Calculated properties

gaseous CH3Br, name: bromomethane by B2GP-PLYP-D3(BJ)//ωB97X-D3(BJ) => vertical ionization energy 10.42 eV, adiabatic ionization energy 10.32 eV
gaseous PCl2(NHtBu), name: (tert-butylamino)dichlorophosphine by B2GP-PLYP-D3(BJ)//ωB97X-D3(BJ) (remark: not checked against measurements) => vertical ionization energy 9.46 eV, adiabatic electron affinity (the anion is in loosely held pieces) 1.11 eV, anion vertical detachment energy (the anion is in loosely held pieces) 3.84 eV
gaseous C2F3Br, name: bromotrifluoroethylene by B2GP-PLYP-D3(BJ)//ωB97X-D3(BJ) => vertical ionization energy 9.85 eV, adiabatic ionization energy 9.46 eV
gaseous Mo(Me-amd)2, name: bis(N,N'-dimethylacetamidinato)molybdenum by r²SCAN-D4//ωB97X-D3(BJ) (remark: not checked against measurements) => vertical ionization energy 5.50 eV, adiabatic ionization energy 5.31 eV